Simulation summary

BiAl₂SbTe₄ (No. 10), under an applied pressure of 3 GPa; DFT (r2SCAN); lowest q = 0 optical phonon frequency ν_opt (minus sign if imaginary) -28.97 cm^-1